## oxygen vacancy near the a-HfO2/a-Al2O3 interface, z = 1.0 Å into a-Al2O3 (z = 0 at interface 2), bonding neighbors: 2 Al, 1 Hf
DFT-HSE06 results
remark: one site in one model
M_tot (spin) for charge state +2: 0.00 Bohr magnetons
d(Al–Al), shortest across the vacancy in the +2 charge state: 2.99 Å

## substitutional Pd on the Te site in freestanding 2H-MoTe2 monolayer
DFT-HSE06 results
remark: such sites, shapes and spins missed their lab check
overall spin moment when the charge is +1: 1 Bohr magnetons
shortest Pd–Mo bond length, charge state +1: 2.65 Å
q_Bader(Pd), charge state +1: -0.37 e
overall spin moment when the charge is 0: 0.0 Bohr magnetons
shortest Pd–Mo bond length, charge state 0: 2.68 Å
q_Bader(Pd), charge state 0: -0.37 e

## isolated Cl adatom on an unsupported 1T-ZrSe2 monolayer
DFT-HSE06 results
remark: a carrier spreads over the cell; such sites, shapes and spins missed their lab check
overall spin moment when the charge is 0: 1 Bohr magnetons
shortest Cl–Zr bond length, charge state 0: 2.43 Å
perpendicular height of the Cl atom above the sheet's outermost atomic plane for q = 0: 1.72 Å
q_Bader(Cl), charge state 0: -0.61 e

## O vacancy near the interface of SiO2 on the (0001) and (000-1) faces of 4H-SiC, SiO2/4H-SiC interface #2 (C-face, (000-1)), 2.5 Å on the amorphous SiO2 side, bonded to 2 Si
DFT-HSE06 results
remark: one site in one model
M_tot (spin) for charge state +2: 0.00 Bohr magnetons
d(Si–Si), shortest across the vacancy in the +2 charge state: 5.12 Å

## interstitial H near the interface of amorphous Al2O3 on amorphous InGa3Zn2O8, 0.6 Å into the amorphous Al2O3 from interface 1, bonded to 1 O at charge +1, bonded to 2 O at charge -1
DFT-HSE06 results
remark: one site in one model
M_tot (spin) for charge state +1: 0.00 Bohr magnetons
H–O bond length, the shortest bond of the H atom, in charge state +1: 0.971 Å
Q(H) from IAO analysis, charge state +1: 0.38 e

## an O vacancy with added N near the interface of amorphous HfO2 on amorphous InGaZn4O7, 1.8 Å into the amorphous InGaZn4O7 from interface 1
DFT-HSE06 results
remark: one site in one model; its depth differs with its charge
M_tot (spin) for charge state +1: 0.00 Bohr magnetons
N–O bond length, the shortest bond of the N atom, in charge state +1: 1.487 Å
Q(N) from IAO analysis, charge state +1: -0.74 e

## interstitial In atom in a-SiOₓ (x = 1.5), charge state q = 0, lowest-energy site per supercell, averaged over supercells
DFT-r2SCAN results
remark: the glass is a bond-switching model
spin moment of the whole cell (N↑ − N↓): 1 Bohr magnetons

## missing O atom with N added, near the boundary of amorphous Al2O3 on amorphous InGaZnO4, 1.4 Å deep in a-Al2O3, measured from interface 2
DFT-HSE06 results
remark: one site in one model
M_tot (spin) for charge state 0: 1 Bohr magnetons
N–Al bond length, the shortest bond of the N atom, in charge state 0: 1.851 Å
Q(N) from IAO analysis, charge state 0: -0.77 e
largest atomic Hirshfeld spin population, on N, charge state 0: 0.75 Bohr magnetons